Calculations on atomic N adsorbed on fluorinated anatase TiO2(101), with 5.2 terminal F and 5.2 bridging F per nm² (coverage 0.86 per nm²) with r²SCAN+rVV10 (remark: a bond of the surface opens) yield a Bader charge on the adsorbate (net, positive for electron loss) of -0.49 e, a ΔE$_{vac}$ on adsorption of -0.02 eV and a size of the Hirshfeld-partitioned spin moment on the adsorbed species of 0.45 Bohr magnetons.

Calculations on NbBr$_2$ on Si-terminated NbSi$_2$(10-12) with rev-vdW-DF2 (remark: the surface itself rearranges) yield a Bader charge on the adsorbate (net) of -0.22 e, a ΔΦ upon adsorption (1 adsorbate per 1.53 nm²) of -0.17 eV and a wavenumber of the stiffest harmonic adsorbate mode of 230 cm⁻¹.

Calculations on Rh(CO) on the (111) surface of rhodium with rev-vdW-DF2 yield a Bader charge on the adsorbate (net) of -0.11 e, a ΔΦ upon adsorption (1 adsorbate per 1.01 nm²) of -0.10 eV and a wavenumber of the stiffest harmonic adsorbate mode of 1788 cm⁻¹.

With r²SCAN+rVV10, we obtain for B$_2$H$_6$ on Ru(0001) bearing a (2×2) quarter layer of O at hcp sites (not dissociated, surface concentration 0.99E14 cm-2) (remark: at best metastable, as a reacted form is lower in r2SCAN+rVV10) a Bader charge on the adsorbate (net, positive for electron loss) of 0.03 e and a work function change upon adsorption of -0.35 eV.

With rev-vdW-DF2, we obtain for PFO adsorbed on Ir(111) a Bader charge on the adsorbate (net) of -0.12 e, a ΔΦ upon adsorption (1 adsorbate per 1.03 nm²) of 0.20 eV and a wavenumber of the stiffest harmonic adsorbate mode of 954 cm⁻¹.

Calculations on SiH$_3$(NiPr$_2$) on an isolated monolayer of MoS$_2$ (not dissociated, surface concentration 0.72E14 cm-2) with r²SCAN+rVV10 yield a Bader charge on the adsorbate (net, positive for electron loss) of 0.00 e and a ΔE$_{vac}$ on adsorption of 0.23 eV.

Calculations on PH3 adsorbed on bare Pd(111) (coverage 0.95 per nm², intact) with r²SCAN+rVV10 yield a Bader charge on the adsorbate (net, positive for electron loss) of 0.26 e and a work function change upon adsorption of -0.45 eV.

Calculations on Si(OEt)4 adsorbed on α-cristobalite SiO2(101) with 2.4 OSiMe3 and 2.4 OH per nm² (not dissociated, surface concentration 0.61E14 cm-2) with r²SCAN+rVV10 (remark: one of several forms of this termination) yield a Bader charge on the adsorbate (net, positive for electron loss) of 0.01 e and a ΔE$_{vac}$ on adsorption of -0.34 eV.

With r²SCAN+rVV10, we obtain for SiH$_3$(NiPr$_2$) adsorbed on the amorphous HfO$_2$ surface carrying 6.7 OH per square nanometre (not dissociated, surface concentration 0.84E14 cm-2) (remark: one small patch, and a learned potential made the glass) a Bader charge on the adsorbate (net, positive for electron loss) of 0.02 e and a ΔE$_{vac}$ on adsorption of -0.35 eV.

With rev-vdW-DF2, we obtain for surface-bound SiClCH₂CHCH₂ on silicon-terminated CoSi₂(111) a Bader charge on the adsorbate (net) of -0.81 e, a ΔΦ upon adsorption (1 adsorbate per 1.12 nm²) of -0.46 eV and a wavenumber of the stiffest harmonic adsorbate mode of 2984 cm⁻¹.

Calculations on MoF$_2$ on N-precovered Mo(110) (8.0 N/nm²) (1.12 nm² of surface per periodic cell) with rev-vdW-DF2 (remark: the surface itself rearranges) yield a Bader charge on the adsorbate (net) of 0.35 e, an adsorption-induced work function change of 0.24 eV and a wavenumber of the stiffest harmonic adsorbate mode of 627 cm⁻¹.

With r²SCAN+rVV10, we obtain for atomic F adsorbed on AlN(0001), with three F for every four top Al atoms (adsorbate loading of 1.00 per nm²) (remark: the slab has an unscreened polarization field; a bond of the surface opens) a Bader charge on the adsorbate (net, positive for electron loss) of -0.92 e, a ΔE$_{vac}$ on adsorption of -0.20 eV and a size of the Hirshfeld-partitioned spin moment on the adsorbed species of 0.01 Bohr magnetons.

With rev-vdW-DF2, we obtain for CNH adsorbed on the Al/Co-terminated CoAl(110) surface a Bader charge on the adsorbate (net) of -0.74 e, a ΔΦ upon adsorption (1 adsorbate per 0.91 nm²) of -0.47 eV and a wavenumber of the stiffest harmonic adsorbate mode of 3423 cm⁻¹.

With rev-vdW-DF2, we obtain for Rh(CH2CHCH2)2(CH2CCH2) adsorbed on Si-terminated MnP-type RhSi(011) (axes b < a < c) a Bader charge on the adsorbate (net) of -2.06 e, a ΔΦ upon adsorption (1 adsorbate per 1.58 nm²) of -0.56 eV and a wavenumber of the stiffest harmonic adsorbate mode of 3138 cm⁻¹.

Calculations on RuCp2 adsorbed on bare α-Al2O3(0001) (coverage 0.73 per nm², intact) with r²SCAN+rVV10 yield a Bader charge on the adsorbate (net, positive for electron loss) of 0.07 e and a ΔE$_{vac}$ on adsorption of -0.90 eV.

Calculations on Pt(CH3)3 adsorbed on Si-terminated PtSi(011) (axes b < a < c) with rev-vdW-DF2 (remark: some starts fell apart, so it may be short-lived) yield a Bader charge on the adsorbate (net) of -0.36 e, a ΔΦ upon adsorption (1 adsorbate per 1.58 nm²) of -0.19 eV and a wavenumber of the stiffest harmonic adsorbate mode of 3061 cm⁻¹.